Simulation summary

At the G0W0+BSE level, 6R-PbI2 (space group R-3m) shows a refractive index at λ = 589 nm from the Bethe–Salpeter equation of 2.799. In experiments on PbI2 (P-3m1), the refractive index is 2.7.
At the HSE06+BSE level, AlB3N4 (space group P-4m2) (at a pressure of 12 GPa) shows a refractive index at λ = 589 nm from the Bethe–Salpeter equation of 2.149.
According to HSE06+BSE, Sr2OS (space group R-3m) has a refractive index at λ = 589 nm from the Bethe–Salpeter equation of 2.269.
At the HSE06+BSE level, AlSiCN (space group P3m1) shows a refractive index at λ = 589 nm from the Bethe–Salpeter equation of 2.519.